- PtCo4Ni3 [No. 25]: MGGAC net magnetic moment 1.3 μB/atom
- HfFeCo4 [No. 216]: LDA net magnetic moment 1.1 μB/atom